crystal & space group & case & method & nearest-neighbor distance of Ta at the dislocation core, charge state +1 [angstrom] & Löwdin charge on Ta at the dislocation core in charge state +1 [e] & separation between the most favourable binding site and the centre of the dislocation core in charge state +1 [angstrom] & Voronoi excess volume, before segregation, of its most favourable core site at charge +1 [%] \\
\hline
SiC & F-43m & Ta on Si's site at the C core of the 30° Shockley partial, Burgers vector 1/6⟨112⟩, line along ⟨110⟩, glide plane (111), core structure: glide set, with its core atoms paired along the line, one defect per 12.3 Å of line & DFT (r2SCAN) & 1.98 & 1.27 & 2.7 & 4.5 \\